Calculated properties

Formula, Symmetry, Functional, Result
C14H8I2, C2/c, r²SCAN+rVV10, number of electrons in occupied 2p states per C atom 3.1; number of electrons in occupied 1s states per H atom 0.7; occupied H 1s band center relative to the valence band maximum -5.99 eV; number of electrons in occupied 5p states per I atom 5.0; occupied I 5p band center relative to the valence band maximum -2.07 eV
ordered Ti3In0.75Al0.25, #123, DFT (r2SCAN), number of electrons in occupied 3p states per Al atom 2.7; occupied Al 3p band center relative to the Fermi level -2.38 eV
Ca2InO3F, #129, DFT (r2SCAN), number of electrons in occupied 5s states per In atom 0.5; occupied In 5s band center relative to the valence band maximum -5.46 eV; number of electrons in occupied 5p states per In atom 0.7; occupied In 5p band center relative to the valence band maximum -3.51 eV; number of electrons in occupied 2p states per O atom 5.2; occupied O 2p band center relative to the valence band maximum -2.08 eV
Sr2Ti6O11N2, #8, DFT (r2SCAN), number of electrons in occupied 3d states per Ti atom 2.0; occupied Ti 3d band center relative to the valence band maximum -3.31 eV; number of electrons in occupied 2p states per O atom 5.0; occupied O 2p band center relative to the valence band maximum -2.96 eV; number of electrons in occupied 2p states per N atom 4.1; occupied N 2p band center relative to the valence band maximum -1.35 eV
Fr2PuBr6, Fm-3m, r²SCAN+U, number of electrons in occupied 6d states per Pu atom 2.4; number of electrons in occupied 5f states per Pu atom 4.9; occupied Pu 5f band center relative to the valence band maximum -1.64 eV; number of electrons in occupied 4p states per Br atom 5.4; occupied Br 4p band center relative to the valence band maximum -1.16 eV
Tl2MnF6, #225, r²SCAN+U, number of electrons in occupied 2p states per F atom 5.5; occupied F 2p band center relative to the valence band maximum -2.86 eV
Tl2PbMgBr6, #14, r²SCAN+rVV10, number of electrons in occupied 4p states per Br atom 5.5; occupied Br 4p band center relative to the valence band maximum -1.67 eV
C21H30CuF6Sb, R3, r²SCAN+rVV10, number of electrons in occupied 5p states per Sb atom 0.8; occupied Sb 5p band center relative to the valence band maximum -6.21 eV; number of electrons in occupied 1s states per H atom 0.7; occupied H 1s band center relative to the valence band maximum -4.56 eV; number of electrons in occupied 2p states per F atom 5.6; occupied F 2p band center relative to the valence band maximum -4.12 eV
C28H26N4O6, P-1, r²SCAN+rVV10, number of electrons in occupied 2p states per C atom 2.7; occupied C 2p band center relative to the valence band maximum -4.99 eV; number of electrons in occupied 1s states per H atom 0.6; occupied H 1s band center relative to the valence band maximum -6.63 eV; number of electrons in occupied 2p states per O atom 4.7; occupied O 2p band center relative to the valence band maximum -3.62 eV
YCrMoO6, #163, r²SCAN+U, number of electrons in occupied 2p states per O atom 4.9; occupied O 2p band center relative to the valence band maximum -3.35 eV
AgZn4Ga, #12, DFT (r2SCAN), number of electrons in occupied 4d states per Ag atom 9.8; occupied Ag 4d band center relative to the Fermi level -5.54 eV; number of electrons in occupied 3d states per Zn atom 10; occupied Zn 3d band center relative to the Fermi level -7.85 eV; number of electrons in occupied 4s states per Ga atom 1.6; occupied Ga 4s band center relative to the Fermi level -6.75 eV
YAsS, #139, DFT (r2SCAN), number of electrons in occupied 4d states per Y atom 1.9; number of electrons in occupied 4s states per As atom 1.7; occupied As 4s band center relative to the Fermi level -10.60 eV; number of electrons in occupied 4p states per As atom 3.4; number of electrons in occupied 3p states per S atom 4.7; occupied S 3p band center relative to the Fermi level -3.09 eV
Ba2BiRuO6, Fm-3m, DFT (r2SCAN), number of electrons in occupied 5p states per Ba atom 5.9; occupied Ba 5p band center relative to the valence band maximum -12.18 eV; number of electrons in occupied 6s states per Bi atom 1.7; occupied Bi 6s band center relative to the valence band maximum -8.41 eV; number of electrons in occupied 6p states per Bi atom 1.2; occupied Bi 6p band center relative to the valence band maximum -5.13 eV
YCo4In, #216, DFT (r2SCAN), number of electrons in occupied 4d states per Y atom 2.5; occupied Y 4d band center relative to the Fermi level -2.77 eV; number of electrons in occupied 3d states per Co atom 7.7; occupied Co 3d band center relative to the Fermi level -2.66 eV; number of electrons in occupied 5s states per In atom 1.2; occupied In 5s band center relative to the Fermi level -6.59 eV
Y3ZrSb4, #65, r²SCAN+rVV10, number of electrons in occupied 4d states per Y atom 2.1; number of electrons in occupied 4d states per Zr atom 2.9; occupied Zr 4d band center relative to the Fermi level -2.73 eV; number of electrons in occupied 5s states per Sb atom 1.5; occupied Sb 5s band center relative to the Fermi level -9.71 eV; number of electrons in occupied 5p states per Sb atom 3.9
Ca2Ni4CuGe3, #115, DFT (r2SCAN), number of electrons in occupied 3d states per Ni atom 8.9; occupied Ni 3d band center relative to the Fermi level -1.96 eV; number of electrons in occupied 3d states per Cu atom 9.8; occupied Cu 3d band center relative to the Fermi level -2.99 eV; number of electrons in occupied 4s states per Ge atom 1.6; occupied Ge 4s band center relative to the Fermi level -9.07 eV